First-principles data

SrCo2GeP (Cm) | N12 | magnetic moment 0.12 μB/atom
RuCo$_{2}$NiGe$_{2}$ (P3m1, no. 156) | LDA | magnetic moment 0.10 μB/atom
CrSbO$_{4}$ (Cmmm, no. 65) | r2SCAN | magnetic moment 0.50 μB/atom
GdAg$_{2}$Zn (C2/c, no. 15) | PBEsol | magnetic moment 1.78 μB/atom